DFT results

compound  space group  functional  formation energy per atom [eV atom⁻¹]
Zr3SiO8  P-43m  r²SCAN  -3.6
Ga2SbPAs2  I-4m2  PBEsol  0.0
SnTiSr2O6  P4/mmm  PBEsol  -2.8
AlGaCu2O4  P2/m  MACE-MPA-0 (machine-learned potential)  -1.8